Simulation summary

Calculations on the intermediate of the Ga(NH2)2(NH3)-NHGa(NH2)2(NH3) + H3PO4 reaction (GaN cluster model, Ga–N cleavage, in water) (3 further explicit waters, etchant at 1 mol/L, a path on which the metal first binds the new group; at this point: with the bond whole and a new group other than water on the metal) with ωB97M-V/SMD//B3LYP-D4 yield a Wiberg bond order (WBO) of the gallium–nitrogen bond to the leaving group of 0.44, an IAO partial charge of the central Ga of 1.20 e and an IAO atomic charge on the departing N atom of -0.92 e. Calculations on the third intermediate in the aqueous oxidation of the Ga-N bond of GaCl2(H2O)-NH2 (a cluster model of GaN) by Br2 (3 further explicit waters, etchant at 1 mol/L, multistep oxidation; at this point: with the bond whole and a new group other than water on the metal after the oxidant has split) with ωB97M-V/SMD//B3LYP-D4 yield a Wiberg bond order (WBO) of the gallium–nitrogen bond to the leaving group of 0.48, an IAO partial charge of the central Ga of 0.80 e, an IAO atomic charge on the departing N atom of -0.70 e and a new-bond Ga–Br Wiberg index of 0.91.